## Pd4Au3In2 in C2/m, v_Au (q = 0) center (next to 3 Au, 3 In and 6 Pd), 36-atom simulation cell, with respect to the elemental phases
DFT (r2SCAN) results
formation energy: 0.9 eV